Calculated properties

With r2SCAN+rVV10, we obtain for the reaction Si-O + HCl → Si-Cl + H-O of one molecule with one Si-O bond in methyl-terminated OSG (SiCOH) with Me/Si ≈ 0.67 (Si₂₇C₁₈O₄₅H₅₄ cell) (at the TS for cleavage of one typical Si–O bond (length 1.62 Å, Si–O–Si angle 139°, Si center bound to 4 O, departing O to 2 Si)) (remark: the glass is a bond-switching model) a r(Si_attacked–O_leaving) of 1.82 Å, a Si–Cl_mol distance at the attacked Si of 2.52 Å, a Cl(molecule)–H(transferred) distance of 1.85 Å and a distance between the leaving-group oxygen and the transferring hydrogen of 1.02 Å. Calculations on the reaction Si-O + NH3 → Si-NH2 + H-O of one molecule with one Si-O bond in non-crystalline Si₂N₂O (in the pre-reaction complex at one 1.63 Å bond selected for its low-energy transition state, attacked Si coordinated to 3 O and 1 N, leaving O to 2 Si at 122° to that bond) with r2SCAN+rVV10 (remark: a learned potential made the glass) yield a r(Si_attacked–O_leaving) of 1.69 Å, a Si–N_mol distance at the attacked Si of 1.94 Å, a N(molecule)–H(transferred) distance of 1.02 Å and a distance between the leaving-group oxygen and the transferring hydrogen of 2.39 Å. Calculations on the reaction Si-O + H2O → Si-OH + H-O of one molecule with one Si-O bond in organosilicate glass (SiCOH) with CH2 as a quarter of its bridges (modelled as Si32C16O48H32) (at one 1.63 Å bond picked as typical, with the attacked Si bonded to 4 O, and the leaving O to 2 Si at an angle of 144° to the bond, with the molecule beside it, before it reacts) with r2SCAN+rVV10 (remark: the glass is a bond-switching model) yield a r(Si_attacked–O_leaving) of 1.64 Å, a Si–O_mol distance at the attacked Si of 3.84 Å, an O(molecule)–H(transferred) distance of 0.97 Å and a distance between the leaving-group oxygen and the transferring hydrogen of 2.00 Å. With r2SCAN+rVV10, we obtain for the reaction Si-O + H2O → Si-OH + H-O of one molecule with one Si-O bond in amorphous SiO2 (at one 1.62 Å bond picked as typical, with the attacked Si bonded to 4 O, and the leaving O to 2 Si at an angle of 128° to the bond, with the molecule beside it, before it reacts) (remark: a learned potential made the glass) a r(Si_attacked–O_leaving) of 1.63 Å, a Si–O_mol distance at the attacked Si of 3.46 Å, an O(molecule)–H(transferred) distance of 0.97 Å and a distance between the leaving-group oxygen and the transferring hydrogen of 2.17 Å.